Calculations on a Cl atom (bonded to Si of the surface) of the adsorbed product of the step MoO2Cl2 → MoO2Cl* + Cl* on bare Si(100), with buckled dimers (p(2×2)) (coverage 0.85 per nm²) with r²SCAN ΔSCF on r²SCAN+rVV10 geometries (remark: not checked against measurements; the product may have lower forms) yield an initial-state part of the Cl 2p3/2 shift (relative to Cl bonded to Mo in gaseous MoO2Cl2) of -0.81 eV.
Calculations on Ga-site Co (Co_Ga) in zinc-blende GaSb with r²SCAN+rVV10 with HSE06 band edges (remark: an unsure finite-size correction; spin-orbit coupling matters here, and is left out; less sure for a partly filled d or f shell; this method missed its lab check) yield a transition level above valence band (0/-1) of 0.10 eV and a transition level below conduction band (0/-1) of 0.78 eV.
Calculations on O-site P (P_O) in wurtzite BeO (space group P63mc, hexagonal) (chemical potentials referenced to the elemental phases) with HSE06 (remark: an unsure finite-size correction; not checked against measurements) yield a formation energy with Fermi level at valence band top (charge +5) of -2.12 eV.
Calculations on Ga-site Li (Li_Ga) in wurtzite GaN (space group P63mc, hexagonal) (charge -1, spin 1/2, about C3v symmetry, nucleus: Ga with 4 N at 1.95 to 1.96 Å, 2.97 Å from the atom with the most spin) with r²SCAN on HSE06 geometries (remark: the isotropic part lacks core polarization; in a test radical the isotropic part was over 25% off the all-electron value) yield an isotropic ⁶⁹Ga hyperfine coupling a of -6.22 MHz and an axial ⁶⁹Ga hyperfine coupling b (A∥ = a + 2b) of 0.25 MHz.